Calculated properties

## delta-AuSn (P63/mmc)
r²SCAN+rVV10 results
cohesive energy E_coh: 3.78 eV/atom

## BaCuB2O5 (C2)
r2SCAN meta-GGA results
cohesive energy E_coh: 6.02 eV/atom

## cadmoindite (cadmium thioindate)
r2SCAN meta-GGA results
cohesive energy E_coh: 3.34 eV/atom

## Tl₄Nb₂S₁₁ (P1̄)
r2SCAN meta-GGA results
cohesive energy E_coh: 3.83 eV/atom